## Au4Si, (110) film, about 8 Å thick
optB88-vdW results
remark: doubtful
density of states N(E) averaged over approximately E_F ± 0.2 eV: 0.203 states/eV per atom

## Pt3Rh(100) surface (space group I4/mmm), 9.7 Å film
HSE12s results
density of states N(E) averaged over approximately E_F ± 0.2 eV: 1.172 states/eV per atom

## Bi2Ir(001) surface (space group C2/m), 5.8 Å film
MGGAC results
remark: doubtful: the cells may differ in a second way, such as a distortion that only some of them made, so their differences needn't come from the stated change
density of states N(E) averaged over approximately E_F ± 0.2 eV: 0.638 states/eV per atom

## PdSn2SrZn, film with its surfaces parallel to the (100) planes, about 9 Å thick (on the ordered crystal's own axes), with Pt for the outermost Pd
r2SCAN results
remark: doubtful
density of states N(E) averaged over approximately E_F ± 0.2 eV: 0.524 states/eV per atom

## CuAlGe (space group F-43m)
LDA results
density of states N(E) averaged over approximately E_F ± 0.2 eV: 0.263 states/eV per atom
mean magnitude of the group velocity on the Fermi surface: 9.986 10⁵ m/s

## CdCoOS, film with its surfaces parallel to the (100) planes, about 11 Å thick (on the ordered crystal's own axes), with Zn for the outermost Cd
r2SCAN results
remark: doubtful: the cells may differ in a second way, such as a distortion that only some of them made, so their differences needn't come from the stated change
density of states N(E) averaged over approximately E_F ± 0.2 eV: 0.235 states/eV per atom
spin polarization around the Fermi energy: -46.94 %
largest atomic spin magnetic moment: 2.463 μB

## MgAuZn2 (space group I4/mmm), (100) surface, 4.0 Å film
HSE06 results
remark: doubtful
density of states N(E) averaged over approximately E_F ± 0.2 eV: 0.275 states/eV per atom

## BiPSc2(11-20) surface (space group P63/mmc), 9.4 Å film
PBEsol results
density of states N(E) averaged over approximately E_F ± 0.2 eV: 0.703 states/eV per atom

## Ag3In (space group P63/mmc)
WC results
density of states N(E) averaged over approximately E_F ± 0.2 eV: 0.309 states/eV per atom

## Cu2La3 (space group I4/mmm)
TASK results
density of states N(E) averaged over approximately E_F ± 0.2 eV: 0.901 states/eV per atom

## LaOSn, film with its surfaces parallel to the (100) planes, about 10 Å thick (on the ordered crystal's own axes)
rev-vdW-DF2 results
remark: doubtful
density of states N(E) averaged over approximately E_F ± 0.2 eV: 0.225 states/eV per atom

## Sr2GaSbP (space group P21/m), (100) surface, 13.9 Å film
r2SCAN results
density of states N(E) averaged over approximately E_F ± 0.2 eV: 0.352 states/eV per atom

## AuY3Zn2(11-20) surface (space group P-3m1), 7.5 Å film
r2SCAN results
density of states N(E) averaged over approximately E_F ± 0.2 eV: 0.946 states/eV per atom

## NiV(110) surface (space group P4/mmm), 10.6 Å film
MS-B86bl results
density of states N(E) averaged over approximately E_F ± 0.2 eV: 1.137 states/eV per atom

## Mo2RhV3(101) surface (space group P4/mmm), 11.5 Å film
r2SCAN results
density of states N(E) averaged over approximately E_F ± 0.2 eV: 0.843 states/eV per atom

## Cu3NiPt(110) surface (space group Imm2), 8.4 Å film
AM05 results
density of states N(E) averaged over approximately E_F ± 0.2 eV: 0.782 states/eV per atom

## Mo3V(010) surface (space group Immm), 8.7 Å film
r2SCAN+SOC results
remark: doubtful
density of states N(E) averaged over approximately E_F ± 0.2 eV: 0.733 states/eV per atom

## Ag8Y3, film with its surfaces parallel to the (001) planes, about 11 Å thick ({210} on the underlying cubic axes)
PBEsol results
density of states N(E) averaged over approximately E_F ± 0.2 eV: 0.527 states/eV per atom

## Ru4Ir4Co, (100) film, about 8 Å thick (on the ordered crystal's own axes), with Cu for the outermost Ir
PBEsol results
density of states N(E) averaged over approximately E_F ± 0.2 eV: 1.247 states/eV per atom
spin polarization around the Fermi energy: -14.46 %
largest atomic spin magnetic moment: 1.195 μB

## TiNb2Mo3 (space group Amm2), (010) surface, 9.1 Å film
HSE06 results
density of states N(E) averaged over approximately E_F ± 0.2 eV: 0.804 states/eV per atom

## Ag3Ga2, film with its surfaces parallel to the (0001) planes, about 11 Å thick, with In for the outermost Ga
HSE06 results
remark: doubtful
density of states N(E) averaged over approximately E_F ± 0.2 eV: 0.185 states/eV per atom

## Zr2TiSnTe8 (space group P2/m), sheet, 2 layers
HISS results
density of states N(E) averaged over approximately E_F ± 0.2 eV: 0.193 states/eV per atom

## AsRhTi(10-10) surface (space group P-62m), 22.3 Å film
r2SCAN+SOC results
density of states N(E) averaged over approximately E_F ± 0.2 eV: 0.617 states/eV per atom

## Ag2LaSn (space group P63/mmc)
r2SCAN results
density of states N(E) averaged over approximately E_F ± 0.2 eV: 0.680 states/eV per atom

## InNiSb(110) surface (space group F-43m), 6.6 Å film
PBEsol results
density of states N(E) averaged over approximately E_F ± 0.2 eV: 0.657 states/eV per atom

## B6HfSc2 (space group P6/mmm)
HSE12 results
density of states N(E) averaged over approximately E_F ± 0.2 eV: 0.187 states/eV per atom

## Ti5NbCo6 (space group Immm), (010) surface, 9.7 Å film
PBEsol results
density of states N(E) averaged over approximately E_F ± 0.2 eV: 0.956 states/eV per atom

## TiTaNbIr (space group F-43m), (110) surface, 13.4 Å film
MS-B86bl results
density of states N(E) averaged over approximately E_F ± 0.2 eV: 0.885 states/eV per atom

## C5Ti3V2, film with its surfaces parallel to the (010) planes, about 8 Å thick
HSE06 results
density of states N(E) averaged over approximately E_F ± 0.2 eV: 0.183 states/eV per atom

## AuZn5 (space group P-62m), (10-10) surface, 4.1 Å film
r2SCAN+SOC results
density of states N(E) averaged over approximately E_F ± 0.2 eV: 0.362 states/eV per atom

## Al2Ni2Zn(0001) surface (space group P-3m1), 9.7 Å film
HSE06 results
density of states N(E) averaged over approximately E_F ± 0.2 eV: 0.368 states/eV per atom

## TiWNi2Si2 (space group P21/m), (010) surface, 7.2 Å film
HISS results
density of states N(E) averaged over approximately E_F ± 0.2 eV: 0.450 states/eV per atom